[HSE06 + transition-state theory with a kT/h prefactor] a Si dangling bond (backed by three C) near the interface of nitrided SiO2 on the polar faces of 4H-SiC, 0.7 Å into the 4H-SiC from interface 1, the Si face, (0001), of 4H-SiC against nitrided SiO2, total charge +1, reaction: Si-H + H on an anion → bare Si + H2 (remark: one path at one site in one model; this method missed its lab check): log10(kf/s⁻¹) with zero-point energy correction at 125 °C = 0.2, log10(kf/s⁻¹) with zero-point energy correction at 400 °C = 5.6
[r²SCAN+rVV10 + transition-state theory with a kT/h prefactor] near-interfacial V_O in model 2 of an amorphous SiO2/InGaZnO4 bilayer, both layers amorphous, 1.8 Å into the amorphous SiO2 from interface 2, total charge 0, reaction: the O vacancy + H2 → 2 H on its cations (remark: one path at one site in one model; not checked against measurements): log10(kf/s⁻¹) with zero-point energy correction at 125 °C = -8.4, log10(kf/s⁻¹) with zero-point energy correction at 400 °C = 0.5, log10 k_−1 (k_−1 in s⁻¹, reverse step, ZPE-corrected) at 125 °C = -10.5, log10 k_−1 (k_−1 in s⁻¹, reverse step, ZPE-corrected) at 400 °C = -0.7
[HSE06 + transition-state theory with a kT/h prefactor] near-interface O vacancy in HfO2/SiO2/strained Si0.75Ge0.25(001) (in-plane lattice constant of Si), 0.3 Å into the Si0.75Ge0.25 from interface 1, the upper (001) face of Si0.75Ge0.25 against SiO2, total charge 0, reaction: Si-Si + HF → Si-F + H-Si (remark: one path at one site in one model; not checked against measurements): log10(kf/s⁻¹) with zero-point energy correction at 125 °C = -1.7, log10(kf/s⁻¹) with zero-point energy correction at 400 °C = 4.5, log10 k_−1 (k_−1 in s⁻¹, reverse step, ZPE-corrected) at 125 °C = -8.4, log10 k_−1 (k_−1 in s⁻¹, reverse step, ZPE-corrected) at 400 °C = 0.5
[RPBE + transition-state theory with a kT/h prefactor] Si dangling bond (two Si and one O back bonds) near the interface of Al-doped HfO2/SiO2/Si(001), 0.5 Å into the Si from interface 1, the upper (001) face of Si against SiO2, total charge 0, reaction: Si• + H2 → Si-H + H (remark: one path at one site in one model; the same calculation in HSE06 missed its lab check): log10(kf/s⁻¹) with zero-point energy correction at 125 °C = 1.1, log10(kf/s⁻¹) with zero-point energy correction at 400 °C = 6.2
[HSE06 + transition-state theory with a kT/h prefactor] an N dangling bond (backed by two Si) near the interface of Si2N2O on Si(001), 4.7 Å into the amorphous Si2N2O from interface 2, total charge 0, reaction: N-H + H′2 → N-H′ + HH′ (remark: one path at one site in one model; not checked against measurements): log10(kf/s⁻¹) with zero-point energy correction at 125 °C = -20.9, log10(kf/s⁻¹) with zero-point energy correction at 400 °C = -6.9, log10 k_−1 (k_−1 in s⁻¹, reverse step, ZPE-corrected) at 125 °C = -20.9, log10 k_−1 (k_−1 in s⁻¹, reverse step, ZPE-corrected) at 400 °C = -6.8
[HSE06 + transition-state theory with a kT/h prefactor] O vacancy near the Al2O3/As-terminated GaAs(001) interface, 1.8 Å into the amorphous Al2O3 from interface 1, the upper As-terminated (001) face of GaAs against Al2O3, total charge +1, reaction: H in the O vacancy → the vacancy + H on a nearby anion (remark: one path at one site in one model; not checked against measurements): log10(kf/s⁻¹) with zero-point energy correction at 125 °C = -11.2, log10(kf/s⁻¹) with zero-point energy correction at 400 °C = -1.1, log10 k_−1 (k_−1 in s⁻¹, reverse step, ZPE-corrected) at 125 °C = 2.6, log10 k_−1 (k_−1 in s⁻¹, reverse step, ZPE-corrected) at 400 °C = 7.1
[HISS + transition-state theory with a kT/h prefactor] near-interface Ga dangling bond backed by three N, SiO2 on the polar faces of GaN, 0.7 Å into the GaN from interface 1, the Ga face, (0001), of GaN against SiO2, total charge 0, reaction: Ga-H + H′2 → Ga-H′ + HH′ (remark: one path at one site in one model; an end point may not be fully relaxed; more than one step, with one saddle converged; not checked against measurements): log10(kf/s⁻¹) with zero-point energy correction at 125 °C = 3.9, log10(kf/s⁻¹) with zero-point energy correction at 400 °C = 7.8
[HSE06 + transition-state theory with a kT/h prefactor] regular Al-O bond near the interface of Al2O3 on GaN(0001), 1.6 Å into the amorphous Al2O3 from interface 1, the Ga face, (0001), of GaN against Al2O3, total charge 0, reaction: Al-O + H2O → Al-OH + H-O (remark: one path at one site in one model; the bonds that change differ from those named; more than one step, with one saddle converged; not checked against measurements): log10(kf/s⁻¹) with zero-point energy correction at 125 °C = 0.1, log10(kf/s⁻¹) with zero-point energy correction at 400 °C = 5.6, log10 k_−1 (k_−1 in s⁻¹, reverse step, ZPE-corrected) at 125 °C = 6.1, log10 k_−1 (k_−1 in s⁻¹, reverse step, ZPE-corrected) at 400 °C = 9.1
[HSE06 + transition-state theory with a kT/h prefactor] oxygen vacancy (V_O) close to the interface between amorphous HfO2 and amorphous In3GaZn2O8, 6.4 Å into the amorphous In3GaZn2O8 from interface 1, total charge +2, reaction: H in the O vacancy + H on a nearby anion → the vacancy + H2 (remark: one path at one site in one model; the reactants have a lower arrangement; not checked against measurements): log10(kf/s⁻¹) with zero-point energy correction at 125 °C = -2.1, log10(kf/s⁻¹) with zero-point energy correction at 400 °C = 4.3
[RPBE + transition-state theory with a kT/h prefactor] Ge dangling bond back-bonded to three Ge atoms near the SiO2/Ge(001) interface, 0.7 Å into the Ge from interface 1, total charge 0, reaction: Ge• + H2 → Ge-H + H (remark: one path at one site in one model; not checked against measurements): log10(kf/s⁻¹) with zero-point energy correction at 125 °C = -8.8, log10(kf/s⁻¹) with zero-point energy correction at 400 °C = 0.3
[HISS + transition-state theory with a kT/h prefactor] a Si dangling bond (backed by three O) near the interface of SiO2 on Si(001) (model 2), 2.6 Å into the amorphous SiO2 from interface 1, total charge 0, reaction: Si-H → bare Si + H on a nearby anion (remark: one path at one site in one model; the same calculation in HSE06 missed its lab check): log10(kf/s⁻¹) with zero-point energy correction at 125 °C = -35.6, log10(kf/s⁻¹) with zero-point energy correction at 400 °C = -15.6
[HSE06 + transition-state theory with a kT/h prefactor] oxygen vacancy (V_O) close to the interface between amorphous Al2O3 and amorphous InGa3Zn2O8, 5.2 Å into the amorphous Al2O3 from interface 1, total charge +2, reaction: H in the O vacancy + H on a nearby anion → the vacancy + H2 (remark: one path at one site in one model; the H2 is bound to the site; the reactants have a lower arrangement; not checked against measurements): log10(kf/s⁻¹) with zero-point energy correction at 125 °C = 0.2, log10(kf/s⁻¹) with zero-point energy correction at 400 °C = 5.6
[HISS + transition-state theory with a kT/h prefactor] SiO2 on Si0.75Ge0.25(001) strained to Si, Si dangling bond (backed by two Si and one Ge, a centre of the Pb family) near the interface, 0.9 Å into the Si0.75Ge0.25 from interface 1, total charge 0, reaction: Si-Cl + H2O → Si-OH + HCl (remark: one path at one site in one model; not checked against measurements): log10(kf/s⁻¹) with zero-point energy correction at 125 °C = 4.2, log10(kf/s⁻¹) with zero-point energy correction at 400 °C = 8.0, log10 k_−1 (k_−1 in s⁻¹, reverse step, ZPE-corrected) at 125 °C = 8.5, log10 k_−1 (k_−1 in s⁻¹, reverse step, ZPE-corrected) at 400 °C = 10.5
[r²SCAN + transition-state theory with a kT/h prefactor] dangling bond on an N atom bonded to two Si, near the Si4O5N2–Si(001) interface, 4.6 Å into the amorphous Si4O5N2 from interface 2, total charge 0, reaction: N-H → bare N + H on a nearby anion (remark: one path at one site in one model; not checked against measurements): log10(kf/s⁻¹) with zero-point energy correction at 125 °C = -19.8, log10(kf/s⁻¹) with zero-point energy correction at 400 °C = -6.2, log10 k_−1 (k_−1 in s⁻¹, reverse step, ZPE-corrected) at 125 °C = 7.8, log10 k_−1 (k_−1 in s⁻¹, reverse step, ZPE-corrected) at 400 °C = 10.1
[r²SCAN+rVV10 + transition-state theory with a kT/h prefactor] oxygen vacancy (V_O) close to the interface between amorphous HfO2 and amorphous InGa3Zn2O8, 0.7 Å into the amorphous InGa3Zn2O8 from interface 1, total charge 0, reaction: the O vacancy + H2 → 2 H on its cations (remark: one path at one site in one model; an end point may not be fully relaxed; more than one step, with one saddle converged; not checked against measurements): log10(kf/s⁻¹) with zero-point energy correction at 125 °C = -4.0, log10(kf/s⁻¹) with zero-point energy correction at 400 °C = 3.1
[HISS + transition-state theory with a kT/h prefactor] a Ga dangling bond (backed by three N) near the interface of Si3N4 on the polar faces of Al0.25Ga0.75N, 0.6 Å into the Al0.25Ga0.75N from interface 1, the metal face, (0001), of Al0.25Ga0.75N against Si3N4, total charge +1, reaction: Ga-H + H on an anion → bare Ga + H2 (remark: one path at one site in one model; not checked against measurements): log10(kf/s⁻¹) with zero-point energy correction at 125 °C = -3.7, log10(kf/s⁻¹) with zero-point energy correction at 400 °C = 3.3, log10 k_−1 (k_−1 in s⁻¹, reverse step, ZPE-corrected) at 125 °C = 6.8, log10 k_−1 (k_−1 in s⁻¹, reverse step, ZPE-corrected) at 400 °C = 9.5
[HSE06 + transition-state theory with a kT/h prefactor] near-interface Ga dangling bond backed by three N, Si3N4 on the polar faces of GaN, 0.6 Å into the GaN from interface 1, the Ga face, (0001), of GaN against Si3N4, total charge +1, reaction: Ga-H + H on an anion → bare Ga + H2 (remark: one path at one site in one model; not checked against measurements): log10(kf/s⁻¹) with zero-point energy correction at 125 °C = 10.3, log10(kf/s⁻¹) with zero-point energy correction at 400 °C = 11.6, log10 k_−1 (k_−1 in s⁻¹, reverse step, ZPE-corrected) at 125 °C = 1.6, log10 k_−1 (k_−1 in s⁻¹, reverse step, ZPE-corrected) at 400 °C = 6.4
[HISS + transition-state theory with a kT/h prefactor] near-interface trivalent silicon (two Si back bonds, one O back bond), HfO2 on Si(001), 0.6 Å into the Si from interface 2, the lower (001) face of Si against HfO2, total charge +1, reaction: Si-H + H on an anion → bare Si + H2 (remark: one path at one site in one model; the reactants have a lower arrangement; the same calculation in HSE06 missed its lab check): log10(kf/s⁻¹) with zero-point energy correction at 125 °C = -7.8, log10(kf/s⁻¹) with zero-point energy correction at 400 °C = 0.9
[RPBE + transition-state theory with a kT/h prefactor] oxygen vacancy near the a-Al2O3/β-Ga2O3(-201) interface, 0.7 Å into the amorphous Al2O3 from interface 2, total charge 0, reaction: the O vacancy + H2 → 2 H on its cations (remark: one path at one site in one model; not checked against measurements): log10(kf/s⁻¹) with zero-point energy correction at 125 °C = 10.7, log10(kf/s⁻¹) with zero-point energy correction at 400 °C = 11.8, log10 k_−1 (k_−1 in s⁻¹, reverse step, ZPE-corrected) at 125 °C = -2.7, log10 k_−1 (k_−1 in s⁻¹, reverse step, ZPE-corrected) at 400 °C = 3.9
[r²SCAN + transition-state theory with a kT/h prefactor] regular Hf-O bond near the interface of orthorhombic Hf0.5Zr0.5O2(100) on amorphous SiO2, 0.2 Å into the orthorhombic Hf0.5Zr0.5O2 from interface 1, total charge 0, reaction: Hf-O + H2 → Hf-H + H-O (remark: one path at one site in one model; not checked against measurements): log10(kf/s⁻¹) with zero-point energy correction at 125 °C = -19.3, log10(kf/s⁻¹) with zero-point energy correction at 400 °C = -5.9, log10 k_−1 (k_−1 in s⁻¹, reverse step, ZPE-corrected) at 125 °C = -10.5, log10 k_−1 (k_−1 in s⁻¹, reverse step, ZPE-corrected) at 400 °C = -0.7
[HSE06+D3(BJ) + transition-state theory with a kT/h prefactor] O vacancy near the a-HfO2/monolayer-WS2 interface, 1.1 Å into the amorphous HfO2 from interface 1, total charge +2, reaction: H in the O vacancy + H on a nearby anion → the vacancy + H2 (remark: one path at one site in one model; may include a change elsewhere in the stack; the reactants have a lower arrangement; not checked against measurements): log10(kf/s⁻¹) with zero-point energy correction at 125 °C = -0.4, log10(kf/s⁻¹) with zero-point energy correction at 400 °C = 5.2
[r²SCAN + transition-state theory with a kT/h prefactor] regular Zn-O bond near the a-Al2O3/a-InGaZn4O7 interface, 0.2 Å into the amorphous Al2O3 from interface 1, total charge 0, reaction: Zn-O + H2 → Zn-H + H-O (remark: one path at one site in one model; not checked against measurements): log10(kf/s⁻¹) with zero-point energy correction at 125 °C = -8.5, log10(kf/s⁻¹) with zero-point energy correction at 400 °C = 0.5, log10 k_−1 (k_−1 in s⁻¹, reverse step, ZPE-corrected) at 125 °C = 8.6, log10 k_−1 (k_−1 in s⁻¹, reverse step, ZPE-corrected) at 400 °C = 10.6
[HISS + transition-state theory with a kT/h prefactor] oxygen vacancy (V_O) close to the interface between amorphous HfO2 and amorphous InGaZn4O7, 0.2 Å into the amorphous HfO2 from interface 1, total charge +1, reaction: H in the O vacancy → the vacancy + H on a nearby anion (remark: one path at one site in one model; not checked against measurements): log10(kf/s⁻¹) with zero-point energy correction at 125 °C = -17.7, log10(kf/s⁻¹) with zero-point energy correction at 400 °C = -5.0
[r²SCAN + transition-state theory with a kT/h prefactor] an N dangling bond (backed by two Si) near the interface of Si3N4 on Si(001), 1.6 Å into the amorphous Si3N4 from interface 1, total charge 0, reaction: N• + H2 → N-H + H (remark: one path at one site in one model; the bonds that change differ from those named; not checked against measurements): log10(kf/s⁻¹) with zero-point energy correction at 125 °C = -1.5, log10(kf/s⁻¹) with zero-point energy correction at 400 °C = 4.6, log10 k_−1 (k_−1 in s⁻¹, reverse step, ZPE-corrected) at 125 °C = 4.2, log10 k_−1 (k_−1 in s⁻¹, reverse step, ZPE-corrected) at 400 °C = 8.0